Computed values

single hydrogen atom at an oxygen vacancy site in amorphous In-Ga-Mg oxide, cation ratio In:Ga:Mg = 1:1:1, charge +1, with H bonded to In at 1.79 Å, In at 1.97 Å, and 2.51 Å from the nearest O by r²SCAN (remark: a learned potential made the glass; this method's wavenumbers just missed their lab check) -> highest harmonic wavenumber of H 1623 cm-1, Bader charge of H -0.43 e
H-occupied O vacancy in amorphous In-Ge oxide with In:Ge = 5:1, charge -1, with H bonded to In at 1.93 Å, In at 2.02 Å, In at 2.41 Å, and 2.46 Å from the nearest O by r²SCAN (remark: a learned potential made the glass; this method's wavenumbers just missed their lab check) -> highest harmonic wavenumber of H 1224 cm-1, Bader charge of H -0.51 e
interstitial H in amorphous In-Ti oxide (In:Ti = 5:1), charge -1, with H bonded to In at 1.75 Å, In at 2.14 Å, and 2.20 Å from the nearest O by r²SCAN (remark: a learned potential made the glass; this method's wavenumbers just missed their lab check) -> highest harmonic wavenumber of H 1702 cm-1, Bader charge of H -0.42 e